Q: What does DFT-r2SCAN give for InNi₂FeN [P4/mmm]?
A: The bulk modulus B is 186 GPa.

Q: What does DFT-r2SCAN give for ZnMnHf₂ [P4/mmm]?
A: The ρλ figure of merit along the worst transport axis is 16.3 ×10⁻¹⁶ Ω m² and the current spin polarization is -5 %.

Task: estimate the DFT-r2SCAN result for YNi4Pt [Cmmm].
Answer: Curie temperature (Tc) 307 K, magnetic transition temperature from mean-field theory (MFT) 386 K, θCW 385 K and bandwidth of spin-wave excitations 663 meV

Q: What does DFT-r2SCAN give for RhMoVTi [F4̄3m]?
A: The bulk modulus B is 224 GPa.

Q: What does DFT-r2SCAN give for Zn₂LaCaSi₂ [P3̄m1]?
A: The cell volume per atom is 21.9 Å³ per atom.

Task: estimate the DFT-r2SCAN result for AuZr₂C [Cmcm].
Answer: carbon electric field gradient (Vzz) 0.50 ×10²¹ V/m² and asymmetry parameter η of the C EFG tensor 0.28

Q: What does DFT-r2SCAN give for Sr3CaAu4 [Im-3m]?
A: The strontium electric field gradient (Vzz) is -1.43 ×10²¹ V/m², the asymmetry parameter η of the Sr EFG tensor is 0.00, the Sr quadrupolar coupling constant CQ (absolute value) is 10.5 MHz, the highest nuclear quadrupole resonance frequency of strontium is 1.76 MHz and the calcium electric field gradient (Vzz) is 0.00 ×10²¹ V/m².

Task: estimate the DFT-HSE06 result for Sc₂O₂Se [P6₃/mmc].
Answer: calculated minimum vertical gap between the valence and conduction bands 2.81 eV, calculated fundamental gap including spin–orbit effects 2.03 eV and calculated SOC-corrected minimum direct gap 2.66 eV